At the HSE06 hybrid DFT level, a (11-20) slab of Y<sub>2</sub>NiAs<sub>2</sub> (yttrium nickel arsenide) (P6<sub>3</sub>/mmc) (slab thickness = 6.1 Å) shows an EA of 3.5 eV.

At the HSE06 hybrid DFT level, ordered In<sub>0.4</sub>Ga<sub>0.2</sub>Al<sub>0.4</sub>Sb (100) (I-4m2) (slab thickness = 8.9 Å) shows an EA of 3.8 eV.

At the optB88-vdW level, a free-standing 2D crystal of Hf<sub>2</sub>SnSe<sub>6</sub> (hafnium tin selenide) (C2/m) (2-layer) shows an EA of 5.8 eV.

At the DFT (PBEsol) level, a (11-20) slab of CsAcS<sub>2</sub> (cesium actinium sulfide) (R3m) (slab thickness = 4.4 Å) shows an EA of 1.8 eV.

At the DFT (PBEsol) level, Ga<sub>2</sub>S<sub>2</sub>Te (010) (Cc) (slab thickness = 6.9 Å) shows an EA of 4.5 eV.

At the r2SCAN meta-GGA level, the (100) surface of stannite CuZn2InS4 (I-42m) (8.1 Å film) shows an EA of 3.6 eV.

At the r2SCAN+SOC level, the (001) surface of SnGe3 (Cmcm) (6.3 Å film, hydrogen-capped) shows an EA of 3.4 eV.

According to HISS, a neutral vacant lutetium site in a sheet of LuScS<sub>2</sub>Br<sub>2</sub> (36 atoms per supercell) (remark: doubtful) has an EA of 7.4 eV.

At the DFT-LDA level, a free-standing 2D crystal of In<sub>6</sub>TeS<sub>2</sub>Se<sub>3</sub> (Cm) (2-layer) (remark: doubtful) shows an EA of 4.6 eV.

According to HISS, the (100) surface of AgSbS2 (Pnma) (15.4 Å film) has an EA of 4.6 eV.

At the HSE06+D3 level, a free-standing 2D crystal of BSe (P-3m1) (3-layer) shows an EA of 2.5 eV.

According to DFT (PBEsol), a neutral tellurium-on-selenium antisite (site 2 of 2) in a sheet of ReSeTe (36 atoms per supercell) (remark: doubtful) has an EA of 3.9 eV.

At the HSE06 hybrid DFT level, Ba<sub>4</sub>SbTe<sub>2</sub>Cl (100) (I4/mmm) (slab thickness = 10.3 Å) shows an EA of 2.2 eV.

According to DFT (PBEsol), a (11-20) slab of KHoS<sub>2</sub> (potassium holmium sulfide) (R-3m) (slab thickness = 8.0 Å) (remark: not the ground state) has an EA of 4.0 eV.

At the DFT (PBEsol) level, ordered Mg<sub>0.5</sub>Zn<sub>0.5</sub>S (010) (Pmc2<sub>1</sub>) (slab thickness = 13.5 Å) shows an EA of 3.5 eV.

According to DFT-LDA, Sc<sub>3</sub>AsTe<sub>3</sub> (010) (P2<sub>1</sub>/m) (slab thickness = 9.9 Å) has an EA of 5.1 eV.

At the TASK level, a (110) slab of CdSn<sub>4</sub>Te<sub>5</sub> (cadmium tin telluride) (I4) (slab thickness = 13.9 Å) shows an EA of 3.8 eV.

At the DFT (PBEsol) level, a (11-20) slab of MoZnInF<sub>6</sub> (molybdenum zinc indium fluoride) (P312) (slab thickness = 11.0 Å) shows an EA of 3.7 eV.

At the HISS+SOC level, Na<sub>2</sub>TlPS<sub>4</sub> (100) (I-42m) (slab thickness = 3.5 Å) shows an EA of 3.6 eV.

According to HSE06 hybrid DFT, Ag<sub>2</sub>In<sub>2</sub>GeO<sub>6</sub> (010) (C2/m) (slab thickness = 9.5 Å) has an EA of 3.6 eV.

According to LAK, a neutral P-on-As antisite in a sheet of AsP5 (30-atom cell) (remark: doubtful) has an EA of 4.0 eV.

According to rVV10, a sheet of HfSe2 (R-3m) (4 layers) has an EA of 5.2 eV.

According to r2SCAN+rVV10, Ca<sub>2</sub>NH (11-20) (R-3m) (slab thickness = 3.5 Å) has an EA of 1.1 eV.

At the r2SCAN meta-GGA level, a free-standing 2D crystal of NbSe<sub>2</sub>I<sub>2</sub> shows an EA of 4.1 eV.